Simulation summary

Calculations on a tungsten substitutional on aluminum in ordered Ga$_{0.25}$Al$_{0.75}$P [P$\bar{4}$3m] (chemically ordered alloy) with DD-RSH-CAM (remark: a charge may not be stable) yield a most positive stable charge state of 2 e.
Calculations on a niobium substitutional on bismuth in BiSbTe$_3$ [P2/m] (chemically ordered alloy) with HSE (remark: a charge may not be stable; this method missed its lab check) yield a most positive stable charge state of 2 e and a lowest stable net charge of -1 e.
Calculations on interstitial silver in zincblende BP [F$\bar{4}$3m] with DD-RSH-CAM (remark: a lower state may be missing; this method missed its lab check) yield a most positive stable charge state of 1 e and a lowest stable net charge of 0.00 e.
Calculations on interstitial hydrogen in antimonselite (Sb$_2$Se$_3$) with HSE (remark: a lower state may be missing) yield a most positive stable charge state of 1 e and a lowest stable net charge of -1 e.
With DD-RSH-CAM, we obtain for a hydrogen substitutional on selenium in ordered ZnSe$_{0.25}$S$_{0.75}$ [P$\bar{4}$3m] (chemically ordered alloy) (remark: this method missed its lab check) a most positive stable charge state of 1 e and a lowest stable net charge of -1 e.
With r2SCAN with HSE06 band edges, we obtain for a lead substitutional on aluminum in YAl$_3$N$_4$ [Cm] (ordered-alloy cell, site 2a, N coordination number 4, mean interatomic distance to these N atoms 1.96 Å) (remark: this method missed its lab check) a most positive stable charge state of 1 e.
Calculations on interstitial iron in rutile MgF$_2$ [P4$_2$/mnm] with r2SCAN with HSE06 band edges (remark: a lower state may be missing; a further charge may be stable) yield a most positive stable charge state of 3 e.
Calculations on a rhenium substitutional on scandium in cubic Sc$_2$O$_3$ (Wyckoff 8a site, 6-fold coordinated by O, mean neighbour distance 2.12 Å) with DD-RSH-CAM yield a most positive stable charge state of 4 e and a lowest stable net charge of -2 e.
With DD-RSH-CAM, we obtain for a rhodium substitutional on aluminum in ordered Ga$_{0.5}$Al$_{0.5}$Sb [P$\bar{4}$m2] (chemically ordered alloy) (remark: a lower state may be missing) a most positive stable charge state of 1 e.
With r2SCAN+rVV10 with HSE06 band edges, we obtain for a titanium substitutional on germanium in ordered GeSe$_{0.25}$S$_{0.75}$ [P$\bar{1}$] (ordered alloy, Wyckoff position 2i, coordinated by 3 S at an average distance of 2.44 Å) (remark: a charge may not be stable; a further charge may be stable; this method missed its lab check) a most positive stable charge state of 2 e and a lowest stable net charge of -2 e.
Calculations on a copper substitutional on aluminum in YAG (Y$_3$Al$_5$O$_{12}$) [Ia$\bar{3}$d] (Wyckoff 16a site, 6-fold coordinated by O, mean neighbour distance 1.92 Å) with HSE (remark: a charge may not be stable; the carriers may be the host's own; this method missed its lab check) yield a most positive stable charge state of 2 e.
Calculations on Re on Sb's site in rhombohedral Sb2Te3 [R-3m] with r2SCAN+rVV10 with HSE06 band edges (remark: a lower state may be missing; this method missed its lab check) yield a most positive stable charge state of 1 e.